Simulation summary

Crystal	Space group	System	Functional	Remark	Result
NbAs	I41md, tetragonal	ε_[110] = -0.75%, uniaxial	r2SCAN	-	energy difference ΔE with respect to the unstrained lattice 1.085 meV atom⁻¹; axial stress under uniaxial loading (tensile positive) -2.611 GPa
sigma-phase Ta2Al	-	+2.4% (001) biaxial strain	SevenNet-0 (machine-learned potential)	-	energy difference ΔE with respect to the unstrained lattice 14.84 meV atom⁻¹; average in-plane stress (σ_xx + σ_yy)/2 (tensile > 0) 5.767 GPa
RhPdAs	P-62m, hexagonal	+2% [0001] uniaxial strain, lateral dimensions fixed	PET-OMAD-S (machine-learned potential)	-	energy difference ΔE with respect to the unstrained lattice 3.505 meV atom⁻¹; axial stress under uniaxial loading (tensile positive) 3.752 GPa
Au	-	-1.5% (111) biaxial strain	EAM (force field)	-	energy difference ΔE with respect to the unstrained lattice 5.053 meV atom⁻¹; average in-plane stress (σ_xx + σ_yy)/2 (tensile > 0) -3.278 GPa
BaMg2Si2O7	C2/c	+1.5% biaxial strain in the (001) plane	rigid-ion Morse (force field)	-	energy difference ΔE with respect to the unstrained lattice 1.665 meV atom⁻¹; average in-plane stress (σ_xx + σ_yy)/2 (tensile > 0) 1.297 GPa
B20 CoSi	P213	+2% uniaxial strain along [111]	HSE06	-	energy difference ΔE with respect to the unstrained lattice 3.830 meV atom⁻¹; axial stress under uniaxial loading (tensile positive) 5.847 GPa
Pb4SSe2Te	F222	+3% biaxial strain in the (110) plane	GFN1-xTB (tight binding)	-	energy difference ΔE with respect to the unstrained lattice 24.67 meV atom⁻¹; average in-plane stress (σ_xx + σ_yy)/2 (tensile > 0) 4.664 GPa
C3H5N3O8	Cmc21, orthorhombic	-1% (001) biaxial strain	rVV10	-	energy difference ΔE with respect to the unstrained lattice 0.272 meV atom⁻¹; average in-plane stress (σ_xx + σ_yy)/2 (tensile > 0) -0.483 GPa
Li2O	Pnma, orthorhombic	+1.5% [001] uniaxial strain, lateral dimensions fixed	PBEsol	-	energy difference ΔE with respect to the unstrained lattice 0.469 meV atom⁻¹; axial stress under uniaxial loading (tensile positive) 2.136 GPa
Bi3SbS3	P21/m, monoclinic	-1% (100) biaxial strain	PET-MAD-S 1.6 (machine-learned potential)	-	energy difference ΔE with respect to the unstrained lattice 1.477 meV atom⁻¹; average in-plane stress (σ_xx + σ_yy)/2 (tensile > 0) -0.679 GPa
AuAgPd2In2	P3m1, trigonal	+3% (0001) biaxial strain	PBEsol	doubtful	energy difference ΔE with respect to the unstrained lattice 23.82 meV atom⁻¹
Y3ZrRh4	P4/mmm, tetragonal	ε_biax = +2% in the (001) plane, all other strains zero	r2SCAN	doubtful	energy difference ΔE with respect to the unstrained lattice 13.59 meV atom⁻¹
ordered Ba0.75Sr0.25Mg	P4/mmm, tetragonal	+3% [001] uniaxial strain, lateral dimensions fixed	LDA	doubtful	energy difference ΔE with respect to the unstrained lattice 3.062 meV atom⁻¹
BiAs2Te3	P-3m1, trigonal	applied [1-100]–[0001] shear of +2.4%	PET-MAD-S 1.6+D3(BJ) (machine-learned potential)	-	energy difference ΔE with respect to the unstrained lattice 1.323 meV atom⁻¹; shear stress σ_s 0.624 GPa
MoNiCuAl	P4mm, tetragonal	-2% (100) biaxial strain	PET-OMat-S (machine-learned potential)	-	energy difference ΔE with respect to the unstrained lattice 6.411 meV atom⁻¹; average in-plane stress (σ_xx + σ_yy)/2 (tensile > 0) -3.917 GPa
MnAu8Cu2	C2/m	+0.75% biaxial strain in the (100) plane	PET-OMat-S (machine-learned potential)	-	energy difference ΔE with respect to the unstrained lattice 0.457 meV atom⁻¹; average in-plane stress (σ_xx + σ_yy)/2 (tensile > 0) 0.587 GPa